{"compound": "m-hafnia", "system": "Ir_Hf defect, charge -3, atom: Hf with 7 O at 2.06 to 2.32 Å and 1 Ir at 2.66 Å, 2.7 Å from the defect", "method": "HSE06 ΔSCF on r²SCAN geometries", "remark": "such values missed their lab check, which had only other elements; the frozen core may make Hf's shifts 10 to 20% too large", "Hf 4f core-level shift relative to the perfect crystal [eV]": -1.10}